When the reaction SiH2Cl2* → SiHCl2* + H* on Si-terminated MnP-type RhSi(011) (axes b < a < c) precovered with 4.4 PF3 per nm² (lateral cell area: 1.58 nm²) is calculated with rev-vdW-DF2, the Si-H distance in the transition state (breaking bond) is 1.63 Å, the magnitude of the transition state's imaginary frequency (rigid slab) is 53 cm-1, the net Bader charge on the adsorbate in the transition state is 0.05 e and the zero-point correction to the forward barrier is -0.02 eV.